{"compound": "Si vacancy with added 2 H near the interface of SiO2 on 4H-SiC(11-20)", "system": "distance 2.3 Å from interface 1 into 4H-SiC", "method": "HSE06", "remark": "one site in one model; the defect moves or rebonds away from this site; a broken-symmetry spin state; not checked against measurements", "binding energy (positive if bound) relative to 2 separate atoms of interstitial H 6.8 Å into the 4H-SiC (Fermi level at the VBM of 4H-SiC) [eV]": 0.67}